Simulation summary

* Ag1 As1 In2 Te2 in I-4m2: r2SCAN+rVV10 formation energy -0.33 eV atom⁻¹
* Ag2 Cs2 Mn1 Te4 in C222: r2SCAN formation energy -0.65 eV atom⁻¹
* B1 Na1 O5 Te1 in Cc: r2SCAN formation energy -1.70 eV atom⁻¹
* La2 Mn1 O6 Tc1 in R-3: r2SCAN+U formation energy -2.91 eV atom⁻¹
* Li1 Mn1 Pd1 Si1 in F-43m: r2SCAN formation energy -0.45 eV atom⁻¹
* Ba2CdAs2 in Cmc21: PBE formation energy -0.97 eV atom⁻¹
* tetragonal Rb2KInF6: r2SCAN formation energy -2.99 eV atom⁻¹
* Cs2CuAuSe6 in C2: r2SCAN formation energy -0.56 eV atom⁻¹
* As1 B1 O3 in P1: r2SCAN formation energy -1.87 eV atom⁻¹
* F6 Ga1 Li1 Mn1 in P42nm: r2SCAN+U formation energy -3.01 eV atom⁻¹
* Ag1 Cl3 Ni1 in R-3c: r2SCAN+rVV10 formation energy -0.89 eV atom⁻¹
* Br2 Mn1 in C2/m: r2SCAN+U+rVV10 formation energy -1.23 eV atom⁻¹ [experimental value: Br2 Mn1 (C6, P-3m1): formation enthalpy = -385.8 kJ/mol (298.15 K)]